Simulation summary

According to optB88-vdW, AlBN2 (space group Cm) has an average volume per atom of 9 Å³/atom.